DFT results

EAM (force field) gives Ti4Co7Ni (space group P2/m) (remark: doubtful: the cell and its end members may not have kept one structure) an E_mix (ref. TiCo2 and TiNi2, both Fd-3m) of 0.092 meV atom⁻¹.